{"compound": "wurtzite GaN", "space_group": "P63mc", "system": "Mn on Ga's site next to a vacancy of N, charge +3, spin 2, about Cs symmetry, nucleus: Mn with 3 N at 1.88 to 1.91 Å, part of the defect and with the most spin", "method": "PBEsol on HSE06 geometries", "remark": "not checked against measurements", "quadrupole coupling eQVzz/h of ⁵⁵Mn [MHz]": -106}